Computed values

gaseous TaHCl2, name: dichlorohydridotantalum by binary-encounter-Bethe (BEB) theory on Hartree-Fock orbitals with an ωB97M-V threshold (remark: not checked against measurements; Hartree-Fock's electronic state may differ from DFT's) => total electron-impact ionization cross section at 70 eV 11.2 Å², total electron-impact ionization cross section at 100 eV 10.7 Å², total electron-impact ionization cross section at 200 eV 8.28 Å², total electron-impact ionization cross section at 500 eV 4.77 Å², total electron-impact ionization cross section at 1000 eV 2.87 Å²
gaseous AlMe3(OMe2), name: (dimethyl ether)trimethylaluminium by binary-encounter-Bethe (BEB) theory on Hartree-Fock orbitals with an ωB97M-V threshold (remark: not checked against measurements) => total electron-impact ionization cross section at 70 eV 19.7 Å², total electron-impact ionization cross section at 100 eV 19.0 Å², total electron-impact ionization cross section at 200 eV 14.9 Å², total electron-impact ionization cross section at 500 eV 8.67 Å², total electron-impact ionization cross section at 1000 eV 5.24 Å²
gaseous WHF2, name: difluorohydridotungsten by binary-encounter-Bethe (BEB) theory on Hartree-Fock orbitals with an ωB97M-V threshold (remark: not checked against measurements; Hartree-Fock's electronic state may differ from DFT's; a ground state's spin is unsure) => total electron-impact ionization cross section at 70 eV 6.64 Å², total electron-impact ionization cross section at 100 eV 6.81 Å², total electron-impact ionization cross section at 200 eV 5.90 Å², total electron-impact ionization cross section at 500 eV 3.75 Å², total electron-impact ionization cross section at 1000 eV 2.35 Å²
gaseous RuOCl, name: chlorooxoruthenium by binary-encounter-Bethe (BEB) theory on Hartree-Fock orbitals with an ωB97M-V threshold (remark: not checked against measurements; its ionization threshold is unsure; Hartree-Fock's electronic state may differ from DFT's; a ground state's spin is unsure) => total electron-impact ionization cross section at 70 eV 8.80 Å², total electron-impact ionization cross section at 100 eV 8.76 Å², total electron-impact ionization cross section at 200 eV 7.25 Å², total electron-impact ionization cross section at 500 eV 4.42 Å², total electron-impact ionization cross section at 1000 eV 2.72 Å²
gaseous In(NH2)3, name: triamidoindium by binary-encounter-Bethe (BEB) theory on Hartree-Fock orbitals with an ωB97M-V threshold (remark: not checked against measurements) => total electron-impact ionization cross section at 70 eV 11.9 Å², total electron-impact ionization cross section at 100 eV 11.8 Å², total electron-impact ionization cross section at 200 eV 9.74 Å², total electron-impact ionization cross section at 500 eV 5.96 Å², total electron-impact ionization cross section at 1000 eV 3.68 Å²
gaseous SnH2(OMe)2, name: dihydridodimethoxotin by binary-encounter-Bethe (BEB) theory on Hartree-Fock orbitals with an ωB97M-V threshold (remark: not checked against measurements) => total electron-impact ionization cross section at 70 eV 13.0 Å², total electron-impact ionization cross section at 100 eV 12.8 Å², total electron-impact ionization cross section at 200 eV 10.3 Å², total electron-impact ionization cross section at 500 eV 6.15 Å², total electron-impact ionization cross section at 1000 eV 3.74 Å²
gaseous SeMe(SiH3), name: methyl(silyl)selenium by binary-encounter-Bethe (BEB) theory on Hartree-Fock orbitals with an ωB97M-V threshold (remark: not checked against measurements) => total electron-impact ionization cross section at 70 eV 11.6 Å², total electron-impact ionization cross section at 100 eV 10.8 Å², total electron-impact ionization cross section at 200 eV 8.04 Å², total electron-impact ionization cross section at 500 eV 4.49 Å², total electron-impact ionization cross section at 1000 eV 2.66 Å²
gaseous RuBr2, name: ruthenium dibromide by binary-encounter-Bethe (BEB) theory on Hartree-Fock orbitals with an ωB97M-V threshold (remark: not checked against measurements; Hartree-Fock's electronic state may differ from DFT's) => total electron-impact ionization cross section at 70 eV 12.4 Å², total electron-impact ionization cross section at 100 eV 11.8 Å², total electron-impact ionization cross section at 200 eV 9.09 Å², total electron-impact ionization cross section at 500 eV 5.25 Å², total electron-impact ionization cross section at 1000 eV 3.17 Å²
gaseous SiCl(NMe2), name: chloro(dimethylamido)silicon by binary-encounter-Bethe (BEB) theory on Hartree-Fock orbitals with an ωB97M-V threshold (remark: not checked against measurements) => total electron-impact ionization cross section at 70 eV 13.8 Å², total electron-impact ionization cross section at 100 eV 13.2 Å², total electron-impact ionization cross section at 200 eV 10.3 Å², total electron-impact ionization cross section at 500 eV 5.94 Å², total electron-impact ionization cross section at 1000 eV 3.57 Å²
gaseous CuCp(OH), name: (cyclopentadienyl)(hydroxo)copper by binary-encounter-Bethe (BEB) theory on Hartree-Fock orbitals with an ωB97M-V threshold (remark: not checked against measurements; Hartree-Fock's electronic state may differ from DFT's) => total electron-impact ionization cross section at 70 eV 14.2 Å², total electron-impact ionization cross section at 100 eV 14.3 Å², total electron-impact ionization cross section at 200 eV 12.0 Å², total electron-impact ionization cross section at 500 eV 7.53 Å², total electron-impact ionization cross section at 1000 eV 4.72 Å²
gaseous SnMe3Cl, name: chlorotrimethyltin by binary-encounter-Bethe (BEB) theory on Hartree-Fock orbitals with an ωB97M-V threshold (remark: not checked against measurements) => total electron-impact ionization cross section at 70 eV 16.0 Å², total electron-impact ionization cross section at 100 eV 15.3 Å², total electron-impact ionization cross section at 200 eV 11.7 Å², total electron-impact ionization cross section at 500 eV 6.69 Å², total electron-impact ionization cross section at 1000 eV 4.00 Å²
gaseous RuHCl, name: chlorohydridoruthenium by binary-encounter-Bethe (BEB) theory on Hartree-Fock orbitals with an ωB97M-V threshold (remark: not checked against measurements; Hartree-Fock's electronic state may differ from DFT's; a ground state's spin is unsure) => total electron-impact ionization cross section at 70 eV 8.30 Å², total electron-impact ionization cross section at 100 eV 8.04 Å², total electron-impact ionization cross section at 200 eV 6.42 Å², total electron-impact ionization cross section at 500 eV 3.80 Å², total electron-impact ionization cross section at 1000 eV 2.32 Å²
gaseous AlMe2(SH), name: dimethyl(sulfanyl)aluminium by binary-encounter-Bethe (BEB) theory on Hartree-Fock orbitals with an ωB97M-V threshold (remark: not checked against measurements) => total electron-impact ionization cross section at 70 eV 12.9 Å², total electron-impact ionization cross section at 100 eV 12.2 Å², total electron-impact ionization cross section at 200 eV 9.24 Å², total electron-impact ionization cross section at 500 eV 5.22 Å², total electron-impact ionization cross section at 1000 eV 3.12 Å²
gaseous Au(N2), name: (dinitrogen)gold by binary-encounter-Bethe (BEB) theory on Hartree-Fock orbitals with an ωB97M-V threshold (remark: not checked against measurements; Hartree-Fock's electronic state may differ from DFT's) => total electron-impact ionization cross section at 70 eV 8.76 Å², total electron-impact ionization cross section at 100 eV 8.71 Å², total electron-impact ionization cross section at 200 eV 7.26 Å², total electron-impact ionization cross section at 500 eV 4.47 Å², total electron-impact ionization cross section at 1000 eV 2.77 Å²
gaseous MoI4, name: molybdenum tetraiodide by binary-encounter-Bethe (BEB) theory on Hartree-Fock orbitals with an ωB97M-V threshold (remark: not checked against measurements; its ionization threshold is unsure; Hartree-Fock's electronic state may differ from DFT's) => total electron-impact ionization cross section at 70 eV 23.9 Å², total electron-impact ionization cross section at 100 eV 22.0 Å², total electron-impact ionization cross section at 200 eV 16.2 Å², total electron-impact ionization cross section at 500 eV 9.00 Å², total electron-impact ionization cross section at 1000 eV 5.33 Å²
gaseous RhI(CO)3, name: tricarbonyliodorhodium by binary-encounter-Bethe (BEB) theory on Hartree-Fock orbitals with an ωB97M-V threshold (remark: not checked against measurements; Hartree-Fock's electronic state may differ from DFT's) => total electron-impact ionization cross section at 70 eV 17.4 Å², total electron-impact ionization cross section at 100 eV 17.1 Å², total electron-impact ionization cross section at 200 eV 14.0 Å², total electron-impact ionization cross section at 500 eV 8.47 Å², total electron-impact ionization cross section at 1000 eV 5.21 Å²